With DFT-HSE06, we obtain for Ca7Sc2O10 (calcium scandium oxide) [P-1, triclinic] a computed direct band gap of 5.61 eV.